First-principles data

Crystal  Space group  Theory  Remark  V/N [Å³ per atom]
ScAlN2  Pna21  LDA  doubtful: it relaxed to a cell whose proportions differ from the given one's by over 8%  11.4